Calculated properties

1. triclinic Ti2Co3NiSiGe3 [P1, #1], ε_[100] = +2%, uniaxial: MACE-MPA-0 (machine-learned potential) energy difference ΔE with respect to the unstrained lattice 3.740 meV/atom, σ_uniaxial (tensile > 0) 4.112 GPa
2. MgPbSn2Se4 [P2/m], +1.8% shear strain between [100] and [010]: SG4 energy difference ΔE with respect to the unstrained lattice 0.713 meV/atom, shear component of the stress tensor 0.503 GPa